Computed values

a shorted capacitor of polar (Pca21) Hf0.5Zr0.5O2 (001) between Mo(110) electrodes, 8 cation planes thick, ordered alloy, bcc Mo strained to fit the film, abrupt single-domain model, polarization counted from cubic fluorite, with Ti in place of all the outermost cations at its top interface, polarized away from the top interface, planes counted from the interface that the polarization points away from
functional: r2SCAN+rVV10
remark: not checked against measurements
layer-averaged cation Bader charge (cation layer 1): 2.09 e
layer-averaged cation Bader charge (cation layer 2): 2.66 e
layer-averaged cation Bader charge (cation layer 3): 2.67 e
layer-averaged cation Bader charge (cation layer 4): 2.67 e
layer-averaged cation Bader charge (cation layer 5): 2.67 e
layer-averaged cation Bader charge (cation layer 6): 2.67 e